## Rh₄SiSb₃ (Pm, No. 6)
r2SCAN results
volume-specific absorption cross-section σ_abs/V of a small sphere in H₂O (400–700 nm): 12 μm²/μm³
volume-specific absorption cross-section σ_abs/V of a small sphere in H₂O (700–1350 nm): 4.0 μm²/μm³

## Ca₂NiCu (R3m, No. 160)
r2SCAN+rVV10 results
volume-specific absorption cross-section σ_abs/V of a small sphere in H₂O (400–700 nm): 31 μm²/μm³
volume-specific absorption cross-section σ_abs/V of a small sphere in H₂O (700–1350 nm): 9.1 μm²/μm³

## MoCu₄ (I4/mmm, No. 139)
r2SCAN results
volume-specific absorption cross-section σ_abs/V of a small sphere in H₂O (400–700 nm): 14 μm²/μm³
volume-specific absorption cross-section σ_abs/V of a small sphere in H₂O (700–1350 nm): 3.6 μm²/μm³

## La₃NiPd₃ (Imm2, No. 44)
r2SCAN results
volume-specific absorption cross-section σ_abs/V of a small sphere in H₂O (400–700 nm): 17 μm²/μm³
volume-specific absorption cross-section σ_abs/V of a small sphere in H₂O (700–1350 nm): 6.0 μm²/μm³